Simulation summary

Within LAK on r2SCAN geometries, a Ga atom (neighbours O at 1.79, 1.83 and 1.85 Å; nearest metal Ga at 2.90 Å; 1.86 Å from the defect) at an O vacancy (charge +1; the missing O was bonded to 2 Ga and 1 Zn; nearest metals Ga at 1.7 Å, Ga at 1.9 Å, Zn at 2.3 Å, Ga at 3.6 Å and In at 3.8 Å) in amorphous InGaZnO4 of low density (4.75 g/cm³) (remark: a learned potential made the glass; this form is never the stable one in HSE06) is found to have a l = 0 component of the spin population in the atom's PAW augmentation sphere of 0.032 electrons, a p contribution to the atom's net spin in its projector augmented-wave (PAW) sphere of 0.052 electrons and a d spin density integrated over the atom's PAW sphere of 0.014 electrons.